With HSE06 with independent particles, we obtain for CsClF2 (R-3m) (wavelength: 193) an ε∞ (HSE06-IPA) of 2.68 and a HSE06 Abbe number of 43.5.